Simulation summary

1. InGaS2 (P-6m2, #187), neutral gallium vacancy (V_Ga), 32-atom supercell: LDA (remark: doubtful) net spin magnetic moment per cell 0.492 μ_B, highest spin moment of any atom 0.066 μ_B
2. GeSiCSn (R3m, #160), (11-20) facet, film 5.7 angstroms in thickness: PET-OMAD-S (machine-learned potential) surface energy γ 1.23 J/m2
3. ZrSn2S3Se3 (Cm), sheet, 1 layer: LDA (remark: doubtful) electron affinity 5.79 eV
4. Fe2Co3Ni3 (P4mm, #99): r2SCAN near-Fermi-level density of states (DOS, window half-width ≈ 0.4 eV) 0.653 states/eV per atom, spin polarization ratio near the Fermi energy -61.29 %, highest spin moment of any atom 2.977 μ_B